First-principles data

the cobalt sulfide Co9S8 (I4/mmm, no. 139) was studied in r²SCAN, where its density of electronic states g(E) within roughly 0.4 eV on either side of the Fermi level equals 0.430 states/eV per atom. Experimentally, MgSnO3 (phase not stated) has an optical gap of 3.38 eV (film, direct allowed, spray-deposited from 1:1 Mg:Sn solution, annealed at 500 C, Tauc plot). Within PBE+D3(BJ), ilmenite-type MgSnO3 is found to have a calculated bandgap of 2.78 eV. Within PBEsol, the barium titanium tin oxide Ba2TiSnO6 (Fm-3m, no. 225) is found to have a calculated bandgap of 2.96 eV. SnGeCSi5 (Cm) was studied in PBEsol, where its density of electronic states g(E) within roughly 0.4 eV on either side of the Fermi level equals 0.171 states/eV per atom and its maximum phonon frequency at Γ (simulation cell) equals 715.5 cm^-1. ordered Mg0.75Zn0.25S(11-20) (P-6m2, no. 187) (8.4 Å film) was studied in PBEsol, where its E_vac − E_CBM equals 3.49 eV. the molybdenum tungsten oxide MoW2O9 (Cmmm, no. 65) was studied in r2SCAN+rVV10, where its vt (polycrystal) equals 4.587 km s⁻¹ and its Debye temperature from elastic constants equals 616.2 K. Within PBEsol, Mg2SnSiN4 (Pc) is found to have an electron effective mass of 0.27 m₀. The (100) surface of SnSiO4 (I-4) (13.1 Å film) was studied in PBE, where its E_vac − E_VBM equals 7.99 eV. TaMo2SnSe4S4 (P3m1, no. 156) was studied in LDA, where its density of electronic states g(E) within roughly 0.4 eV on either side of the Fermi level equals 0.322 states/eV per atom and its energy relative to the composition-weighted average of TaMo2SnS8 and TaMo2SnSe8 in their P-6m2 forms equals 2.278 meV/atom. Pt substituting for Mo in Mo (Im-3m) (1 in 32) was studied in PBEsol, where its a equals 3.127 angstrom, its average of the 8 shortest interatomic distances from the doping site equals 2.771 angstrom and its atomic volume change ΔΩ/Ω0 equals -0.073 %. A Si_i[0] center in GeSi5 (P3m1, no. 156) (24-atom cell, Ge-rich) was studied in PBEsol (remark: doubtful: it includes the strain energy of another functional's geometry), where its formation energy E_f equals 3.00 eV. The (100) surface of Li-Cu-In compound LiCuIn4 (I422, no. 97) (6.7 Å film) was studied in PBE, where its surface energy γ equals 0.46 J m-2. Within PBEsol, the (100) surface of cobalt nickel silicide Co2NiSi6 (I4/mmm, no. 139) (3.8 Å film) is found to have a work function φ of 4.79 eV. Within PBE+D3(BJ), a sheet of 2H-TaS2 (P63/mmc) (5 layers) is found to have a density of electronic states g(E) within roughly 0.2 eV on either side of the Fermi level of 0.745 states/eV per atom. Within PBE+D3(BJ), a Cl_Se center (site 4 of 6) in HfTaSe3Te (Pm, no. 6) (1 in 12) is found to have a density of electronic states g(E) within roughly 0.4 eV on either side of the Fermi level of 0.447 states/eV per atom. The (010) surface of aluminum oxide Al2O3 (Pnnm, no. 58) (14.6 Å film) was studied in r²SCAN, where its E_vac − E_VBM equals 7.83 eV. ordered In0.75Ga0.25Te(100) (I-42m, no. 121) (4.1 Å film) was studied in PBE (remark: doubtful: it includes the strain energy of another functional's geometry), where its surface energy γ equals 0.17 J m-2. Within PW91, rhombohedral Bi (R-3m) (remark: doubtful) is found to have a density of electronic states g(E) within roughly 0.2 eV on either side of the Fermi level of 0.076 states/eV per atom. LiCo2 (P63/mmc) was studied in PBEsol, where its bulk elastic modulus equals 117 GPa. Within PBE, ordered AlP0.5Sb0.5 (Cm, no. 8) is found to have a minimum atomic pair distance r_min of 2.385 angstrom. An Al_i[0] center in rhombohedral Al4C3 (28-atom cell) was studied in PBEsol, where its maximum change in position of a host atom equals 0.538 angstrom. As measured, SnO (P4/nmm) has an ionisation energy of 4.65 eV (film, p-type, measured in air, photoelectron spectroscopy in air). Within PBE+D3(BJ), an atomically thin sheet of romarchite (SnO) (3 layers) is found to have an E_vac − E_VBM of 4.28 eV. A slab cut parallel to the (001) plane of nickel germanide NiGe (about 9 Å thick, with Al for the outermost Ge) was studied in PBEsol, where its average distance from each atom to its closest neighbor equals 2.319 angstrom, its thickness excluding van der Waals radii equals 7.053 angstrom and its dNN between a substituted site and the rest of the film equals 2.313 angstrom. The (001) surface of EuO (Fm-3m) (9.9 Å film) was studied in PBEsol, where its average distance from each atom to its closest neighbor equals 2.396 angstrom, its film thickness (nucleus to nucleus) equals 7.444 angstrom and its minimum atomic pair distance r_min equals 2.389 angstrom.